DFT results

| Compound | System | Theory | Remark | Energy difference between the reversed and initial states at fixed dopant positions [meV per formula unit] | ½ΔP on switching, c-axis component [μC cm⁻²] |
|---|---|---|---|---|---|
| polar o-Hf0.5Zr0.5O2 with 6.25% of the cations replaced by Si | stress-free, one quasi-random Hf15Zr15Si2O64 cell, uniform polarization reversal with the polar and spacer layers swapping roles | r²SCAN+rVV10 | not checked against measurements | -2.3 | 40.6 |
| polar o-Hf0.5Zr0.5O2 with 3.12% of the cations replaced by Ti | stress-free, one quasi-random Zr16Hf15TiO64 cell, uniform polarization reversal with the polar and spacer layers swapping roles | PBEsol | not checked against measurements | 0.3 | 54.5 |
| vacancy-compensated Ca-doped Pca2₁ HfO2, Ca on 6.25% of cation sites and vacancies on 3.12% of O sites | stress-free, one quasi-random Hf30Ca2O62 cell, uniform polarization reversal with the polar and spacer layers swapping roles | LDA | not checked against measurements | 48.1 | 49.3 |
| polar o-ZrO2 with 6.25% of the cations replaced by Ti | (001) film at +2% biaxial strain, one quasi-random Zr30Ti2O64 cell, uniform polarization reversal through the tetragonal structure | r²SCAN+rVV10 | not checked against measurements; the tetragonal structure is no minimum here, so the path may pass by others | 3.6 | 41.7 |